First-principles data

Compound & Case & Theory & Remark & Result \\
\hline
silanol-terminated SiO$_{2}$ (α-cristobalite, (101) face) with 4.9 single ≡Si–OH sites per nm² & surface O atom (bonded to Si, and to Ga of the adsorbate; accepting an H bond from O; 0.3 Å below the adsorbate-free surface's top heavy atom) beside the adsorbed product of the step O-GaMe2* + O3 → O-GaMe(CH2-OOOH)* (earlier: GaMe3 binds at O-H and loses Me as CH4), surface coverage 0.61 nm⁻² & r2SCAN on r2SCAN+rVV10 geometries & the product may have lower forms & Bader effective charge of oxygen in the ground state -1.50 e; Q$_{Bader}$ of O (final state, incl. core-hole charge) -0.86 e \\
pristine monoclinic HfO$_{2}$(001) & O atom (bonded to C, and to Hf of the surface) of intact adsorbed acetic acid, surface coverage 0.95 nm⁻² & r2SCAN on r2SCAN+rVV10 geometries & the surface is metastable, as it has a lower form; at best metastable, as a reacted form is lower; a bond of the surface opens & Bader effective charge of oxygen in the ground state -1.29 e; Q$_{Bader}$ of O (final state, incl. core-hole charge) -0.73 e; Bader electrons gained by the adsorbate upon core-hole creation (overestimates the charge transfer) 0.33 \\
α-aluminum oxide & Se$_\text{O}$ center, charge 0, atom: O with 4 Al at 1.82 to 2.13 Å, 2.7 Å from the defect & DFT (r2SCAN) & - & ground-state partial charge on oxygen from Bader analysis -1.67 e; change in O Bader charge relative to the perfect crystal 0.00 e \\